Calculated properties

When a C atom (in C4F5; bonded to 2 F and C; C-F 1.31 Å, C-C 1.33 Å) of reacted hexafluorobutadiene (split into C4F5 (on Si) and F (on Si)) on F/Si(100)-(2×1) (1 ML, one F per dimer atom) (coverage 0.85 per nm²) is calculated with r²SCAN+rVV10 (remark: other products may be lower), the height above the adsorbate-free surface's top heavy atom is 2.0 Å.